At the HSE06 on r²SCAN geometries level, a Ga atom (bonded to 4 O at 1.83 to 1.89 Å) in amorphous InGaZnO4 of low density (4.75 g/cm³) (defect-free, quenched sample 2) (remark: such values missed their lab check; a learned potential made the glass; the sign means little, as η is near 1) shows a ⁷¹Ga C_Q of 16.1 MHz.

At the HSEsol level, boron substituting for silicon complexed with a hydrogen interstitial in quartz (SiO<sub>2</sub>) (P3<sub>2</sub>21, #154) (lowest-energy structure taken separately for each charge) (remark: the supercell may bias an open shell's anisotropy; not checked against measurements) shows a P<sub>min</sub> (q = +1, E<sub>F</sub> at VBM), lowest principal value of the elastic dipole tensor P<sub>ij</sub> (P > 0 for expansion) of -5.1 eV, an elastic dipole P<sub>mid</sub> (intermediate eigenvalue, positive for outward expansion of the crystal), charge +1, E<sub>F</sub> = VBM of -2.1 eV and a maximum eigenvalue of the elastic dipole tensor P<sub>ij</sub> for q = +1 and E<sub>F</sub> = E<sub>VBM</sub> (positive = expansive) of -1.5 eV.

According to harmonic transition-state theory on RPBE//rev-vdW-DF2, the reaction cyclo[CH2CH2CH2CH2CH2CH2]* → cyclo[CH2CH2CH2CH2CH2CH]* + H* on Ru(0001) (remark: the reactant is unbound in this method, so this means little) has a decadic logarithm of the forward rate coefficient in s⁻¹ at 200 °C of 3.5, a decadic logarithm of the forward rate coefficient in s⁻¹ at 300 °C of 5.1 and a decadic logarithm of the forward rate coefficient in s⁻¹ at 400 °C of 6.2.

At the RPBE//r²SCAN+rVV10 level, the etch step (*Si)3Si(OH) + H2O(g) + H2O(g) → (*Si)2Si(OH)2 + *SiH + H2O(g) (H2O breaking the Si-Si back bond, with a second H2O as the proton's relay) on Si(111) surface with each topmost Si atom bonded to one H atom (cell area 1.15 nm²) (remark: r2SCAN+rVV10 missed its lab check on barriers) shows an activation energy from the adsorbed state of 2.95 eV, a transition state energy E<sub>TS</sub> referenced to the free reactants of 2.59 eV and a ΔE‡_rev (adsorbed products → TS) of 2.10 eV.

According to ωB97M(2)//PBE0-D3(BJ), the gas-phase reaction Co(acac)(C2H4)2 → Co(C2H4)2 + acac (acac: acetylacetonato) (remark: not checked against measurements; far from the other functionals; a ground state's spin is unsure) has a BDE at 298 K of 282.9 kJ mol⁻¹.

According to rev-vdW-DF2, the surface reaction MoF<sub>5</sub>(ads) + B(ads) → MoF<sub>4</sub>(ads) + BF(ads) on Mo(110) bearing 23.2 preadsorbed B per nm² (supercell area of 1.12 nm²) (remark: this method puts whole depositions too far uphill; a ligand has nearly left the adsorbed molecule; an adsorbed state may be short-lived) has an energy of reaction with all species adsorbed separately of -1.24 eV.

According to r²SCAN on r²SCAN+rVV10 geometries, an N atom (bonded to 2 H and C, and to Hf of the surface; donating an H bond to O) of intact adsorbed aniline on bare monoclinic HfO2(001) (coverage 0.95 per nm²) (remark: the surface is metastable, as it has a lower form) has a N Bader charge (ground state) of -1.34 e, a Bader charge of N with the core hole (hole charge included) of -1.32 e and a core-hole-induced increase in the adsorbate's Bader electron count (overestimates CT) of 0.17.

According to HSE06//r²SCAN+rVV10, the reaction OH(surface) + HCl(g) → Cl(surface) + H2O(g) on hydroxylated rutile SnO2(110), with 4.7 terminal OH and 4.7 bridging OH per nm², after replacing 2.3 OH per nm² by Cl (1.29 nm² supercell) (remark: not checked against measurements; sensitive to the slab's thickness) has an average ΔE of reaction over the coverage range from zero to the present coverage of -0.35 eV and a coverage-averaged reaction energy, 0.8 nm⁻² → this coverage of -0.33 eV.